DFT results

NbBiLi$_2$O$_6$ (space group R$\bar{3}$, No. 148) (+1% (0001) biaxial strain, out-of-plane dimension fixed) was studied in DFT (r2SCAN), where its calculated energy gap equals 1.45 eV.

ThCo2Sn2 (space group P4/nmm) (no spin) was studied in DFT (r2SCAN), where its calculated energy gap equals 0.00 eV.

Within DFT (LDA), w-boron nitride is found to have a calculated energy gap of 4.92 eV. As measured, BN (hexagonal, P63/mmc) has a band gap of 5.95 eV.

Within DFT-PBEsol, GeSn$_4$S$_2$Te$_3$ (space group I4mm, No. 107) (external pressure of 0.5 GPa) is found to have a calculated energy gap of 0.00 eV.

Within hybrid DFT (HSE06), NbLiSO (space group Pm, No. 6) is found to have a calculated energy gap of 0.00 eV.

WC-type CrC (space group P-6m2) (-1% biaxial strain in the (0001) plane) was studied in DFT-PBEsol, where its calculated energy gap equals 0.00 eV.

Within DFT (LDA), a 2D slab of Sn$_2$ZrHfSe$_8$ (at the lattice parameters of HfZrSn$_2$S$_8$) is found to have a calculated energy gap of 0.33 eV.

γ-triphosphorus pentanitride (space group Imm2, No. 44) (-2.4% (001) biaxial strain) was studied in PBE+D3(BJ), where its calculated energy gap equals 2.48 eV. In the lab, P3N5 (amorphous) shows an optical gap of 5.1 eV (film, approximate value).